Simulation summary

Formula; Case; Method; Mo-Cl distance (min.) [Å]; Mo-N distance (min.) [Å]
gaseous MoCl2(NCMe)2⁻; doublet, rearranged, anion of: bis(acetonitrile)dichloromolybdenum; ωB97X-D3(BJ); 2.383; 2.074